DFT results

wurtzite copper(I) chloride in P63mc, (10-10)-oriented surface, film thickness 13.2 Å by DFT-PBE -> conduction band minimum below the vacuum level 4.25 eV
orthorhombic SnHfO4 in Cmmm, (010)-oriented surface, film thickness 13.8 Å by DFT-PBE -> ionization energy 7.29 eV